According to r²SCAN, SnAl2Ag8 (space group C2/m, no. 12) has a 5p orbital population per Sn atom (occupied states) of 3.2 and a Sn 5p-band center vs. E_F (occupied states) of -3.41 eV.